Simulation summary

* Cd3ZnO4 [Cmmm], neutral oxygen-site vacancy (next to 4 Cd and 2 Zn), 32-atom host supercell, chemical potentials taken from the elemental phases: r²SCAN energy of formation 3.19 eV
* Ti3Pt2PdZnIn2 [Amm2], neutral interstitial carbon atom, 27-atom host supercell, chemical potentials taken from the elemental phases: PBEsol energy of formation 1.40 eV
* Ti6Ni7Al16 [Fm-3m], neutral aluminum-site vacancy (12-fold site), 29-atom host supercell, chemical potentials taken from the elemental phases: PBEsol energy of formation 2.37 eV
* W2SeTe3 [P-3m1], neutral H interstitial, 48-atom cell, from the pure elements: LDA (remark: doubtful: it includes the strain energy of another functional's geometry) energy of formation 0.36 eV
* Zn4SSeTe2 [I-4], neutral tellurium-site vacancy (site 1 of 2), 32-atom host supercell, chemical potentials taken from the elemental phases: optPBE-vdW (remark: doubtful: it includes the strain energy of another functional's geometry) energy of formation 2.53 eV
* V3W3N4 [P4mm], neutral vanadium-site vacancy (site 2 of 3), 40-atom host supercell, chemical potentials taken from the elemental phases: r2SCAN-L (remark: doubtful: it includes the strain energy of another functional's geometry) energy of formation 2.14 eV
* In7GaAs5Sb3 [Pm], neutral indium-site vacancy (site 7 of 7), 32-atom host supercell, chemical potentials taken from the elemental phases: PET-OMat-S (machine-learned potential) energy of formation 2.18 eV
* TaPd9Zn2 [P4/mmm], neutral Ta-on-Zn antisite, 48-atom cell, from the pure elements: PBEsol energy of formation -1.47 eV
* CaPtPdAl2 [P4/nmm], neutral calcium self-interstitial, 30-atom host supercell, chemical potentials taken from the elemental phases: PBEsol energy of formation 2.62 eV
* Zr5Ge3O [P63/mcm], neutral Zr vacancy (8-fold site), 36-atom cell, from the pure elements: LDA (remark: doubtful: it includes the strain energy of another functional's geometry) energy of formation 3.07 eV
* MgZn7O8 [Cm], neutral zinc-site vacancy (site 1 of 7), 32-atom host supercell, chemical potentials taken from the elemental phases: PBEsol energy of formation 5.60 eV
* Fe4Pt3Ni5 [Amm2], neutral Pt vacancy (next to 6 Fe and 6 Ni), 24-atom cell, from the pure elements: HSE06 (remark: doubtful: it includes the strain energy of another functional's geometry) energy of formation 2.73 eV
* Y2AuIn8 [Cmmm], neutral gold on the yttrium site, 33-atom host supercell, chemical potentials taken from the elemental phases: HSE06 (remark: doubtful: it includes the strain energy of another functional's geometry) energy of formation 2.10 eV
* Ga3AlN3As [Cm], neutral interstitial fluorine atom, 32-atom host supercell, chemical potentials taken from the elemental phases: SevenNet-l3i5 (machine-learned potential) energy of formation -2.61 eV
* Sn2Ge3 [Cm], neutral tin on the germanium site (site 2 of 6), supercell of 30 atoms, under tin-rich conditions: PET-OMat-S (machine-learned potential) energy of formation 0.22 eV
* Ta5Nb3C2N2 [P3m1], neutral N vacancy (next to 6 Ta), 48-atom cell, from the pure elements: r²SCAN energy of formation 3.36 eV